AgAlSe2 (silver aluminum diselenide) (P42/m, no. 84), (101) surface, film 8.6 angstroms in thickness
functional: HSE06
mean distance to the nearest neighbour: 2.382 Å
distance between the film's outermost nuclei: 7.629 Å
shortest distance between two atoms: 2.278 Å

Mn4GeS8, (001) film, about 14 Å thick, orientation given in the ordered crystal's axes, with tellurium in place of the outermost sulfur
functional: GGA-PBEsol
remark: doubtful
mean distance to the nearest neighbour: 2.263 Å
height between the outermost atoms: 13.21 Å
distance from a replaced site to the nearest atom of the rest of the film: 2.453 Å